Computed values

W2Mo2S7Se [Pm]
functional: GFN1-xTB (tight binding)
directionally averaged hole effective mass (harmonic mean): 0.913 m₀
modulus of rigidity (Hill average): 31.54 GPa
Hill-averaged Young's modulus: 79.89 GPa
Poisson's ratio νH in the Hill approximation: 0.267

YPb2NbO6 [Amm2, #38]
functional: vdW-DF
directionally averaged hole effective mass (harmonic mean): 0.725 m₀

Mg4Se3Te [P3m1]
functional: PBE
directionally averaged hole effective mass (harmonic mean): 0.512 m₀

cubic SnO2 [Pa-3, #205], +2% biaxial strain in the (111) plane
functional: PBE
remark: doubtful
directionally averaged hole effective mass (harmonic mean): 2.841 m₀

ScSbSeTe2 [P2_1/m, #11], -3% biaxial strain in the (001) plane
functional: PBE+D3(BJ)
directionally averaged hole effective mass (harmonic mean): 0.373 m₀
E_strain: 13.45 meV per atom
mean in-plane stress σ∥ (positive = tensile): -2.570 GPa

CdZnTe2 [P-4m2, #115], -1.6% uniaxial strain along [001]
functional: MS2
directionally averaged hole effective mass (harmonic mean): 0.210 m₀
E_strain: 0.843 meV per atom
stress along the uniaxial loading direction (positive for tension): -0.507 GPa

w-BN [P63mc], +2.4% uniaxial strain along [1-100]
functional: PBE
directionally averaged hole effective mass (harmonic mean): 0.692 m₀
E_strain: 9.091 meV per atom
stress along the uniaxial loading direction (positive for tension): 20.41 GPa

W3MoSe4Te4 [Pmm2, #25], -3% uniaxial strain along [001], other dimensions held
functional: rev-vdW-DF2
remark: doubtful
directionally averaged hole effective mass (harmonic mean): 0.566 m₀

Na3LiBr4 [P-43m, #215]
functional: PBEsol
remark: doubtful
directionally averaged hole effective mass (harmonic mean): 1.700 m₀

Na4SnS4 [P-42_1c, #114], +2% uniaxial strain along [110], other dimensions held
functional: r2SCAN
directionally averaged hole effective mass (harmonic mean): 1.151 m₀

Ag2TaNbO6 [R3, #146]
functional: PW91
directionally averaged hole effective mass (harmonic mean): 1.671 m₀

PtPdF8 [C2, #5], +1% uniaxial strain along [100], other dimensions held
functional: PBEsol
remark: doubtful
directionally averaged hole effective mass (harmonic mean): 3.248 m₀

GaBP2 [P3m1], +0.8% biaxial strain in the (0001) plane
functional: PBEsol
directionally averaged hole effective mass (harmonic mean): 0.324 m₀
E_strain: 1.540 meV per atom
mean in-plane stress σ∥ (positive = tensile): 2.009 GPa

PbCdSe2 [R-3m, #166], +3% biaxial strain in the (0001) plane
functional: r2SCAN
directionally averaged hole effective mass (harmonic mean): 0.349 m₀
E_strain: 12.48 meV per atom
mean in-plane stress σ∥ (positive = tensile): 2.489 GPa

GaP [R-3m, #166]
functional: LDA
directionally averaged hole effective mass (harmonic mean): 0.220 m₀
measured: GaP (F-43m): hole mass 0.6 m_e (single value)

K3SbTe4 [R3c, #161], -1.6% uniaxial strain along [11-20]
functional: PW91
directionally averaged hole effective mass (harmonic mean): 0.927 m₀

GaAl3N4 [P3m1, #156], +1.5% biaxial strain in the (0001) plane
functional: PBEsol
directionally averaged hole effective mass (harmonic mean): 0.630 m₀
E_strain: 6.395 meV per atom
mean in-plane stress σ∥ (positive = tensile): 6.366 GPa

RbTlPtI6 [F-43m]
functional: PW91
remark: doubtful
directionally averaged hole effective mass (harmonic mean): 0.855 m₀

tetragonal BaTiO3, +0.8% uniaxial strain along [001]
functional: PBE
remark: doubtful
directionally averaged hole effective mass (harmonic mean): 1.248 m₀

layered perovskite Sr2TiO4
functional: PBEsol
directionally averaged hole effective mass (harmonic mean): 1.437 m₀

monoclinic NaOH, +1% biaxial strain in the (001) plane
functional: r2SCAN
remark: doubtful
directionally averaged hole effective mass (harmonic mean): 1.506 m₀

ZrTiS2Se2 [P3m1, #156]
functional: LAK
remark: doubtful: the gap is so narrow that the bands may be inverted
directionally averaged hole effective mass (harmonic mean): 0.273 m₀

Cd2SeS [P-4m2, #115], +2% uniaxial strain along [100]
functional: PBE+D3(BJ)
directionally averaged hole effective mass (harmonic mean): 0.221 m₀

zircon-type ZrSiO4, +1.5% biaxial strain in the (100) plane
functional: PBE
directionally averaged hole effective mass (harmonic mean): 2.270 m₀